1. corundum-type diindium trioxide (R-3c, No. 167), (11-20)-oriented surface, 5.5 Å thin film: PBEsol+D3 ionisation energy 6.29 eV [lab value: In2O3 (Ia-3): ionisation energy 8.15 eV]
2. monoclinic Sb2AsSe2 (C2/m, No. 12), isolated sheet, 2 monolayers: rVV10 ionisation energy 4.39 eV
3. rhombohedral CaTiO3 (calcium titanium trioxide) (R-3, No. 148), (10-11)-oriented surface, 8.7 Å thin film: LDA ionisation energy 5.09 eV
4. monoclinic Ba2SbSnP (P2_1/m, No. 11), (100)-oriented surface, 22.1 Å thin film: LDA ionisation energy 2.80 eV
5. hexagonal LiBeAs (P6_3mc, No. 186), (11-20)-oriented surface, 9.6 Å thin film: r2SCAN ionisation energy 4.14 eV
6. tetragonal Cs2CuAuI6 (I4/mmm, No. 139), (100)-oriented surface, 4.0 Å thin film: r²SCAN+D4 ionisation energy 5.10 eV
7. orthorhombic GeS2 (germanium disulphide) (Fdd2, No. 43), (010)-oriented surface, 20.7 Å thin film: PBEsol ionisation energy 6.18 eV
8. tetragonal Fr4TlBr5 (I4, No. 79), (110)-oriented surface, 16.0 Å thin film: MS0 ionisation energy 5.03 eV